Simulation summary

aluminium nitride (AlN) [P63mc, hexagonal], Be_Al at an (a+c)-type threading mixed dislocation, b = (1/3)⟨11-23⟩, u = [0001], gliding on (1-100), lowest-energy core of those found, linear defect density 1/(10.0 Å); r2SCAN; Be nearest-neighbour distance at the dislocation core (q = -1): 1.58 Å; Löwdin charge on Be at the dislocation core in charge state -1: 1.59 e; distance of the lowest-energy site from the dislocation core centre, charge state -1: 4.7 Å; excess Voronoi volume of its most stable site in the clean dislocation core, for charge state -1: 6.3 %
gallium mononitride (GaN) [P63mc, hexagonal], Be_Ga at an (a+c)-type threading mixed dislocation, b = (1/3)⟨11-23⟩, u = [0001], gliding on (1-100), lowest-energy core of those found, linear defect density 1/(10.4 Å); r2SCAN; Be nearest-neighbour distance at the dislocation core (q = -1): 1.59 Å; Löwdin charge on Be at the dislocation core in charge state -1: 1.58 e; distance of the lowest-energy site from the dislocation core centre, charge state -1: 4.8 Å; excess Voronoi volume of its most stable site in the clean dislocation core, for charge state -1: 8.5 %
gallium monoarsenide (GaAs) [F-43m, cubic], Be_Ga at the Ga core of the Frank partial bounding an intrinsic stacking fault, partial with b = 1/3⟨111⟩ bounding a (111) stacking fault, ξ ∥ ⟨110⟩, lowest-energy core of those found, 1 defect per 16.0 Å of line length; r2SCAN; distance between beryllium and its closest atom in the bulk, charge -1: 2.29 Å; net charge on the beryllium atom from Löwdin population analysis, for the bulk defect with total charge -1: 1.36 e
SiC [F-43m], Be on Si's site at the Si core of the 90° Shockley partial, Burgers vector 1/6⟨112⟩, line along ⟨110⟩, glide plane (111), core structure: glide set, with the double-period reconstruction, one defect per 12.3 Å of line; r2SCAN; Be nearest-neighbour distance at the dislocation core (q = 0): 1.75 Å; Löwdin charge on Be at the dislocation core in charge state 0: 1.49 e; distance of the lowest-energy site from the dislocation core centre, charge state 0: 0.9 Å; excess Voronoi volume of its most stable site in the clean dislocation core, for charge state 0: 10.9 %